hybrid DFT (HSE06) predicts that a complex of substitutional sulfur on the oxygen site and a hydrogen interstitial defect (S$_{\mathrm{O}}$–H$_{\mathrm{i}}$) in monoclinic HfO$_{2}$ (space group P2$_{1}$/c) (charge 0, spin 1/2, on the O site with 3 Hf at a mean 2.08 Å, about C1 symmetry, nucleus: H with 1 S at 1.84 Å and 2 Hf at 1.98 to 2.36 Å, part of the defect and with the most spin) (remark: this charge is never the stable one) has a ¹H A-tensor principal component of least magnitude of 622 MHz, a ¹H principal hyperfine coupling constant (intermediate in magnitude) of 627 MHz and a largest-magnitude principal value of the ¹H hyperfine tensor of 649 MHz.

hybrid DFT (HSE06) gives a complex of the vacancy and a hydrogen interstitial defect (V$_{\mathrm{Ge}}$–H$_{\mathrm{i}}$) in diamond-cubic Ge (space group Fd$\bar{3}$m) (at the measured lattice, charge 0, spin 1/2, about Cs symmetry, nucleus: H with 1 Ge at 1.54 Å, part of the defect, 2.75 Å from the atom with the most spin) (remark: probably depends on the cell's size; sensitive to the k-mesh; rough, as it's sensitive to the k-mesh) a ¹H A-tensor principal component of least magnitude of -3.05 MHz, a ¹H principal hyperfine coupling constant (intermediate in magnitude) of 3.60 MHz and a largest-magnitude principal value of the ¹H hyperfine tensor of -4.16 MHz.

hybrid DFT (HSE06) gives a complex of substitutional gallium on the silicon site and a hydrogen interstitial defect (Ga$_{\mathrm{Si}}$–H$_{\mathrm{i}}$) in 4H-SiC (4H polytype, charge -1, spin 1/2, on the quasi-cubic site of Si, about Cs symmetry, nucleus: H with 3 Si at 1.95 to 2.00 Å and 3 C at 2.07 to 2.11 Å, part of the defect and with the most spin) (remark: this charge is never the stable one) a ¹H A-tensor principal component of least magnitude of 1046 MHz, a ¹H principal hyperfine coupling constant (intermediate in magnitude) of 1047 MHz and a largest-magnitude principal value of the ¹H hyperfine tensor of 1048 MHz.

hybrid DFT (HSE06) predicts that a complex of substitutional selenium on the arsenic site and a hydrogen interstitial defect (Se$_{\mathrm{As}}$–H$_{\mathrm{i}}$) in ZB GaAs (charge +1, spin 1/2, about C3v symmetry, nucleus: H with 1 Ga at 1.69 Å and 1 Se at 1.76 Å, part of the defect, 1.76 Å from the atom with the most spin) (remark: this charge is never the stable one) has a ¹H A-tensor principal component of least magnitude of 191 MHz, a ¹H principal hyperfine coupling constant (intermediate in magnitude) of 191 MHz and a largest-magnitude principal value of the ¹H hyperfine tensor of 237 MHz.